Calculated properties

Task: estimate the GGA-PBEsol result for AlGaBaTe4(100) surface [P4/nbm] (d_slab = 16.8 Å).
Answer: surface energy γ 0.23 J/m^2

Q: What does r2SCAN+SOC give for the (010) surface of Sc2Pt2Ga3Al [Cm] (8.4 Å film) (remark: doubtful: it includes the strain energy of another functional's geometry)?
A: The surface energy γ is 1.67 J/m^2.

Q: What does r2SCAN+rVV10 give for SrPS4(001) surface [P-1] (d_slab = 14.9 Å)?
A: The surface energy γ is 0.34 J/m^2.

Q: What does MEAM (force field) give for Co5Fe(010) surface [Cmmm] (d_slab = 15.8 Å)?
A: The surface energy γ is 2.35 J/m^2.